Computed values

Within PET-OMat-S+D3(BJ) (machine-learned potential), a neutral O vacancy (V_{O}) in zincite (zinc oxide) (36-atom cell, Zn-rich) is found to have a defect formation energy of 0.91 eV.
A neutral S-on-Mo antisite in 2H-MoS2 in P63/mmc (under +1% of biaxial strain in the (0001) plane, 24-atom cell, S-rich) was studied in MACE-MPA-0+D3(BJ) (machine-learned potential), where its defect formation energy equals 2.34 eV.
Within PW91, a neutral C interstitial in Hf2S in P63/mmc (24-atom cell, Hf-rich) (remark: doubtful: it includes the strain energy of another functional's geometry) is found to have a defect formation energy of -1.69 eV.
A neutral Cd-on-Zn antisite defect (Cd_{Zn}) (site 2 of 4) in CdZn2O3 in Cm (36-atom cell, from the pure elements) was studied in revPBE (remark: doubtful: it includes the strain energy of another functional's geometry), where its defect formation energy equals 1.36 eV.
Within PBE+D3(BJ), a neutral Te vacancy in 1T-NiTe2 in P-3m1 (27-atom cell, Te-rich) is found to have a defect formation energy of 1.69 eV.
Within PET-OMAD-S (machine-learned potential), a neutral Al vacancy (V_{Al}) in D019 yttrium trialuminide in P6_3/mmc (24-atom cell, Y-rich) is found to have a defect formation energy of 0.83 eV.
A neutral Zr vacancy (V_{Zr}) in HfZrN2 in I4_1/amd (32-atom cell, from the pure elements) was studied in DFT-r2SCAN (remark: doubtful: it includes the strain energy of another functional's geometry), where its defect formation energy equals 2.27 eV.
Neutral Cu in an interstitial position (Cu_{i}) in TaWSi2C4 in P3m1 (32-atom cell, from the pure elements) was studied in DFT-PBE, where its defect formation energy equals 2.11 eV.
A neutral Al vacancy (V_{Al}) (site 3 of 4) in InAl2N3 in P3m1 (36-atom cell, from the pure elements) was studied in DFT-PBE (remark: doubtful: it includes the strain energy of another functional's geometry), where its defect formation energy equals 8.13 eV.
Within DFT-PBEsol, a neutral P-on-Se antisite defect (P_{Se}) (4-fold site) in NaPSe2 in C2/m (32-atom cell, from the pure elements) (remark: doubtful: it includes the strain energy of another functional's geometry) is found to have a defect formation energy of 1.15 eV.
A neutral S vacancy (V_{S}) (site 1 of 6) in Cd2HgS3 in P3m1 (36-atom cell, from the pure elements) was studied in DFT-PBEsol (remark: doubtful), where its defect formation energy equals 1.31 eV.
Within DFT-PBEsol, a neutral Ba vacancy (V_{Ba}) (site 1 of 2) in Ba3CaRu2O9 in P-3m1 (30-atom cell, from the pure elements) is found to have a defect formation energy of 6.60 eV.
A neutral Al vacancy (V_{Al}) in MgAl2 in P-3m1 (27-atom cell, Al-rich) was studied in DFT (LDA), where its defect formation energy equals 0.88 eV.
Within DFT (LDA), a neutral O vacancy (V_{O}) (next to 2 Ta) in K2TaNbO6 in P4/mmm (30-atom cell, from the pure elements) is found to have a defect formation energy of 6.21 eV.
A neutral Si vacancy (V_{Si}) (site 1 of 5) in SnSi5C6 in P3m1 (36-atom cell, from the pure elements) was studied in vdW-DF (remark: doubtful: it includes the strain energy of another functional's geometry), where its defect formation energy equals 6.78 eV.
A neutral Y-on-Ti antisite in YTiGe in P4/nmm (24-atom cell, from the pure elements) was studied in PET-OMat-S (machine-learned potential), where its defect formation energy equals 0.81 eV.